When CuO2Rb2 (space group #71) is calculated with DFT (r2SCAN), the V/N is 22.6 A^3/atom.

In experiments on Rb2CrCl4 (phase not stated), the density is 2.91 g/cm³. When dirubidium tetrachlorochromate (space group #14) is calculated with r2SCAN+U+rVV10, the theoretical density is 2.92 g/cc and the E_compound − E_competing phases is 42 meV per atom.

When RbIF4 (space group I4/mcm) is calculated with hybrid DFT (HSE06), the calculated bandgap energy is 4.54 eV.

When LiYbAs (space group P-62m) is calculated with DFT (r2SCAN), the net magnetic moment μ is 0.00 μB/atom.

We ran r2SCAN+rVV10 on AgCaScTe3 (space group #63) and found that its ΔE_f is -1.20 eV/atom.

When SrAg4As2 (space group R-3m) is calculated with DFT (PBE), the net magnetic moment μ is 0.00 μB/atom.

When CrSbSr (space group #62) is calculated with DFT (r2SCAN), the highest magnetic moment on any atom is 4.02 μ_B, the spontaneous magnetization is 0.00 T and the E(lowest non-FM order) − E(FM) is -108 meV per magnetic atom.

When KRbS (space group #62) is calculated with G₀W₀@r2SCAN, the minimum direct band gap E_g (G0W0 on r2SCAN) is 4.30 eV and the minimum direct gap minus fundamental gap from G0W0 on top of r2SCAN is 0.00 eV.

We ran r2SCAN+U+rVV10 on Cl6CsNiW (space group #156) and found that its ΔE_f is -1.33 eV/atom.

When F6NaTl2Y (space group #225) is calculated with DFT (r2SCAN), the ΔE_f is -3.12 eV/atom.

We ran DFT (r2SCAN) on GeRhZr (space group #62) and found that its ΔE_f is -1.00 eV/atom.

When CuEuIr (space group #74) is calculated with DFT (r2SCAN), the ΔE_f is -0.39 eV/atom.

We ran r2SCAN+rVV10 on BiBr (space group C2/m) and found that its net magnetic moment μ is 0.00 μB/atom.

We ran r2SCAN+rVV10 on H2Mg8O9 (space group #2) and found that its V/N is 8.8 A^3/atom.

When GeNa2Si (space group #15) is calculated with DFT (r2SCAN), the V/N is 24.1 A^3/atom.

We ran DFT (PBE) on B2 RuSc (space group #221) and found that its net magnetic moment μ is 0.00 μB/atom.

When Ba3In2O5Te (space group P4/mmm) is calculated with hybrid DFT (HSE06), the calculated smallest direct gap is 0.69 eV, the theoretical density is 6.51 g/cc and the E_compound − E_competing phases is 1 meV per atom.

When Ge2Ir2K (space group #139) is calculated with DFT (r2SCAN), the V/N is 19.7 A^3/atom.

When H6PtSr2 (space group #64) is calculated with DFT (r2SCAN), the net magnetic moment μ is 0.00 μB/atom.

When AgMg2Tl (space group #63) is calculated with DFT (r2SCAN), the theoretical density is 6.93 g/cc, the E_compound − E_competing phases is 93 meV per atom, the energy of cohesion is 2.13 eV/atom and the DOS(E_F) is 0.26 per eV per atom.

When Cs14Cu11O13 (space group #1) is calculated with DFT (r2SCAN) (remark: the magnetic order is undecided), the highest magnetic moment on any atom is 0.50 μ_B, the spontaneous magnetization is 0.01 T and the E(lowest non-FM order) − E(FM) is 0.0 meV per magnetic atom.

We ran DFT (r2SCAN) on PtNbSe2 (space group P63/mmc) and found that its ΔE_f is -0.54 eV/atom.

When AlBFKO3 (space group #150) is calculated with DFT (r2SCAN), the V/N is 13.6 A^3/atom.

When CaMnN2 (space group #166) is calculated with r2SCAN+rVV10, the highest magnetic moment on any atom is 2.63 μ_B, the spontaneous magnetization is 0.00 T and the E(lowest non-FM order) − E(FM) is -7 meV per magnetic atom.